Calculated properties

1. Sc2FePt (space group No. 225): HSE (remark: doubtful: a missing or small moment may come from starting with too little spin, or none) D(E) averaged from about 0.4 eV below to about 0.4 eV above E_F 0.260 states/eV per atom
2. Hf3RhCo2Al3(10-10) (space group No. 189), film thickness 17.8 Å: r²SCAN D(E) averaged from about 0.2 eV below to about 0.2 eV above E_F 0.660 states/eV per atom